DFT results

With RPBE//r²SCAN+rVV10, we obtain for the etch step (*O)3SiF + CF4(g) → (*O)2SiF2 + *OCF3 (CF4 breaking the Si-O back bond) on α-cristobalite SiO2(101) surface with 4.9 single silanols/nm² (1.63 nm² slab model) (remark: not checked against measurements) an E_ads of the reactant (negative if bound) of 0.13 eV and a reaction energy from separated reactants to product of 1.42 eV.
With rev-vdW-DF2//r²SCAN+rVV10, we obtain for the etch step (*Si)2(*SiH)SiF + H2O(g) → (*Si)(*SiH)SiF(OH) + *SiH (H2O breaking the Si-Si back bond) on dimer-reconstructed Si(100)-(2×1) surface with each dimer atom capped by one H (A = 1.18 nm² per surface cell) (remark: not checked against measurements) a reactant adsorption energy before reaction (negative means binding) of -0.30 eV and a reaction energy from the separated reactants to the product of -0.34 eV.